DFT results

Within r2SCAN, Mg$_{5}$PdAu$_{6}$ (Immm) is found to have a bulk modulus of 103 GPa.